Calculated properties

| compound | space group | system | functional | remark | result |
|---|---|---|---|---|---|
| KTlS<sub>5</sub> | Cm, No. 8 | - | r²SCAN | without LO-TO splitting | highest optical phonon frequency at Γ 494 cm⁻¹ |
| ZrCo<sub>2</sub>Zn | I4/mmm, No. 139 | constrained to the VCo<sub>2</sub>Zn lattice | TM | - | DOS near E<sub>F</sub> (about ±0.2 eV) 0.238 states/eV per atom; mean magnitude of the group velocity on the Fermi surface 3.931 10⁵ m/s; largest single-site spin moment (m<sub>max</sub>) 0.000 μB |